* initially bare RuAl(110), after adsorbing 12.0 F per nm², 1.00 nm² cell: r2SCAN+rVV10 (remark: a rebuilt layer, which a real surface needn't reach; from a provisional projection; r2SCAN+rVV10's magnetism here may be an artefact) mean ICOHP of the intact back bonds to Al before the modification (surface Ru bonded to 1 F of the added atoms) -1.85 eV, mean ICOHP of the intact back bonds to Al after the modification (surface Ru bonded to 1 F of the added atoms) -1.05 eV
* initially clean Al(100) after adsorption of 6.3 Cl atoms per nm², cell area 1.27 nm²: r2SCAN+rVV10 (remark: a rebuilt layer, which a real surface needn't reach; from a provisional projection) mean ICOHP of the intact back bonds to Al before the modification (surface Al bonded to 1 Cl of the added atoms) -1.97 eV, mean ICOHP of the intact back bonds to Al after the modification (surface Al bonded to 1 Cl of the added atoms) -2.11 eV
* initially unpassivated NiAl(110) with sulfur adsorbed to an areal density of 4.3 atoms/nm², cell area 0.92 nm²: r2SCAN+rVV10 (remark: from a provisional projection) mean ICOHP of the intact back bonds to Al before the modification (surface Ni bonded to 1 S of the added atoms) -1.56 eV, mean ICOHP of the intact back bonds to Al after the modification (surface Ni bonded to 1 S of the added atoms) -1.39 eV